Simulation summary

| Compound | System | Method | Remark | C 1s core-level shift (CLS) referenced to the C atom bonded to 3 H and one C, 1.49 Å from the adjacent heavy atom, in an isolated acetylacetone molecule [eV] |
|---|---|---|---|---|
| α-cristobalite SiO2(101) with a surface Si–CH3 density of 4.9 nm⁻² | C atom (in C5H8O2; bonded to 3 H and C; one of 2 alike) of reacted acetylacetone (enol) (turned into C6H11O2 (with CH3 from the slab, on Si)), coverage 0.61 × 10¹⁴ cm⁻² | PBEsol ΔSCF on r2SCAN+rVV10 geometries | not checked against measurements; other products may be lower | -1.75 |